According to DFT-PBE, the (001) face of Co₂AlBi (space group P2₁, monoclinic) (5.0 Å film) has a density of states within about 0.2 eV of the Fermi level of 1.934 states/eV per atom. At the DFT-r2SCAN level, the (001) face of rocksalt TiN (10.5 Å film) shows a density of states within about 0.2 eV of the Fermi level of 0.417 states/eV per atom. According to DFT (LDA), the (100) face of PbSi₂Ge₃ (space group I4̄m2, tetragonal) (8.2 Å film) has a density of states within about 0.2 eV of the Fermi level of 0.372 states/eV per atom. According to DFT-r2SCAN, a sheet of VSnSe4 (space group C2/m) (1 layer) has a density of states within about 0.2 eV of the Fermi level of 0.389 states/eV per atom and a largest spin moment on one atom of 1.360 μB. According to rev-vdW-DF2, Zr₄TaC₅ (space group I4/mmm, tetragonal) has a density of states within about 0.2 eV of the Fermi level of 0.201 states/eV per atom. At the PW91 level, PdRu3 (space group Pm-3m) shows a density of states within about 0.2 eV of the Fermi level of 1.169 states/eV per atom and a mean Fermi velocity of 5.191 10⁵ m/s. According to revPBE, CrFeCoSi (space group F4̄3m, cubic) (remark: doubtful) has a density of states within about 0.2 eV of the Fermi level of 0.771 states/eV per atom, a mean Fermi velocity of 1.719 10⁵ m/s, a spin polarisation near the Fermi level of 46.33 % and a largest spin moment on one atom of 2.396 μB. According to DFT (LDA), a (10-10) film of AuCuSb2 (about 11 Å thick) (remark: doubtful) has a density of states within about 0.2 eV of the Fermi level of 0.352 states/eV per atom.